Compound  Symmetry  System  Method  Volume per atom [Å^3/atom]
D8m W$_{5}$Si$_{3}$  -  at p = 3 GPa  r2SCAN meta-GGA  14
MoRu$_{2}$RhAl$_{2}$  P4mm, #99  -  DFT (PBEsol)  14
CsLi$_{2}$Cl$_{3}$  P-4m2, #115  -  AM05  26
Mg4Pd6SnPb  C2/m  -  r2SCAN meta-GGA  17
Mn2B2Si  Cmmm  -  PET-OMat-S (machine-learned potential)  9
LaTaN2O  Fmmm  -0.75% biaxial strain in the (001) plane  r2SCAN meta-GGA  13
Ni7Si  Fm-3m  +1.2% uniaxial strain along [111]  SOGGA  10
Ni$_{3}$Pt$_{4}$Cu  P4/mmm, #123  at p = 10 GPa  CHGNet 0.3.0 (machine-learned potential)  13